MACE-MPA-0 (machine-learned potential) run on MnFe3Pt12 (space group Im-3m) (remark: not the ground state) finished: lowest optical-branch frequency at the BZ center (negative for an imaginary mode) = 59.17 cm⁻¹
AM05 run on hexagonal In1 K2 (space group P6/mmm) finished: lowest optical-branch frequency at the BZ center (negative for an imaginary mode) = -28.15 cm⁻¹
SevenNet-0 (machine-learned potential) run on rhombohedral Pd3 Sc4 (space group R-3m) finished: lowest optical-branch frequency at the BZ center (negative for an imaginary mode) = 58.75 cm⁻¹
DFT (LDA) run on cubic Se4 Si1 Zn2 (space group Fd-3m) finished: lowest optical-branch frequency at the BZ center (negative for an imaginary mode) = 16.84 cm⁻¹